DFT results

At the DFT-r2SCAN level, Sr₂ScAlO₅ (space group Ima2, #46) (remark: signs depend on the cell's orientation) shows a piezoelectric charge constant (d15) of -8.5 pC/N, a piezoelectric charge constant (d24) of -2.3 pC/N, a piezoelectric charge constant (d31) of -4.0 pC/N, a piezoelectric charge constant (d32) of -1.6 pC/N and a piezoelectric charge constant (d33) of 1.0 pC/N.
At the DFT-r2SCAN level, Cu₂GaAlS₄ (space group I4̄, #82) (remark: signs depend on the cell's orientation) shows a piezoelectric charge constant (d14) of 2.2 pC/N, a piezoelectric charge constant (d15) of 0.6 pC/N, a piezoelectric charge constant (d31) of 0.5 pC/N and a piezoelectric charge constant (d36) of 2.1 pC/N.
According to r2SCAN+U and HSE06, FeTaMoO₆ (space group P4₂nm, #102) (remark: signs depend on the cell's orientation) has a piezoelectric charge constant (d15) of 11.9 pC/N, a piezoelectric charge constant (d31) of -2.8 pC/N and a piezoelectric charge constant (d33) of 4.7 pC/N.
According to r2SCAN+U and HSE06, Ti₂V₂O₇ (space group P1, #1) (remark: signs depend on the cell's orientation) has a piezoelectric charge constant (d11) of 1.0 pC/N, a piezoelectric charge constant (d12) of -0.4 pC/N, a piezoelectric charge constant (d13) of 0.4 pC/N, a piezoelectric charge constant (d14) of 3.1 pC/N, a piezoelectric charge constant (d15) of -2.8 pC/N and a piezoelectric charge constant (d16) of -0.3 pC/N.
At the DFT-r2SCAN level, Ba2TiOF6 (space group Cc) (remark: signs depend on the cell's orientation) shows a piezoelectric charge constant (d11) of 1.9 pC/N, a piezoelectric charge constant (d12) of 1.3 pC/N, a piezoelectric charge constant (d13) of -4.5 pC/N, a piezoelectric charge constant (d15) of 7.6 pC/N, a piezoelectric charge constant (d24) of -2.1 pC/N and a piezoelectric charge constant (d26) of 0.7 pC/N.
At the DFT-r2SCAN level, Ca₄MgAl₂Si₃O₁₄ (space group P1, #1) (remark: signs depend on the cell's orientation) shows a piezoelectric charge constant (d11) of -0.9 pC/N, a piezoelectric charge constant (d12) of 0.6 pC/N, a piezoelectric charge constant (d13) of 0.4 pC/N, a piezoelectric charge constant (d14) of -2.8 pC/N, a piezoelectric charge constant (d15) of 1.2 pC/N and a piezoelectric charge constant (d16) of -0.7 pC/N.
At the r2SCAN+rVV10 and r2SCAN level, InGa₂As₃ (space group Cc, #9) (remark: signs depend on the cell's orientation) shows a piezoelectric charge constant (d31) of -0.8 pC/N, a piezoelectric charge constant (d32) of -0.9 pC/N, a piezoelectric charge constant (d33) of 1.7 pC/N and a piezoelectric charge constant (d35) of -0.1 pC/N.
According to r2SCAN+rVV10 and r2SCAN, ordered CdTe₀.₈S₀.₂ (space group R3m, #160) (remark: signs depend on the cell's orientation) has a piezoelectric charge constant (d15) of 4.1 pC/N, a piezoelectric charge constant (d22) of 1.5 pC/N, a piezoelectric charge constant (d31) of 1.5 pC/N and a piezoelectric charge constant (d33) of -4.0 pC/N.